Computed values

DFT (PBE) run on magnesium zinc oxide Mg5ZnO6 (C2/m), Au on the Mg site (site 3 of 3), 6.67% Au substitution finished: net spin moment of the cell = 1 μB, largest spin moment on one atom = 0.443 μB
DFT (PBE) run on orthorhombic iron disulfide, neutral H interstitial defect, 24-atom supercell (remark: doubtful: the moment doesn't fit the electron count, so bands are partly filled on this k-mesh) finished: net spin moment of the cell = 0.792 μB, largest spin moment on one atom = 0.302 μB
DFT (PBEsol) run on Cd2SeTe (P3m1), Sb on the Te site, substitution level 1/9 (remark: doubtful) finished: net spin moment of the cell = 0.001 μB, largest spin moment on one atom = 0.000 μB
LAK run on BiSi2NbO8 (I-4m2), P on the O site (2-fold site), substitution level 1/24 finished: net spin moment of the cell = 1 μB, largest spin moment on one atom = 0.331 μB